Computed values

bilayer GaSe with parallel layers in the AbbA AbbA stacking, under +2% biaxial strain, stacking listed bottom to top, anions in uppercase | HSE06-D3(BJ) on r2SCAN+rVV10 geometries (remark: not checked against measurements; sensitive to the layer spacing, which this method didn't relax) | total energy relative to the AbbA BccB-stacked bilayer 113.45 meV per unit cell
bilayer of GaSe-type Ga2SeTe (Te-Ga-Ga-Se from the bottom) on GaSe-type Ga2SeTe (Se-Ga-Ga-Te from the bottom) in AbbA AbbA stacking, stacking sequence read from the bottom up, capital letters denote anions | LDA (remark: not checked against measurements) | total energy relative to the AbbA BccB-stacked bilayer 72.58 meV per unit cell | distance from the top atomic plane of the lower layer to the bottom atomic plane of the upper layer 4.155 Å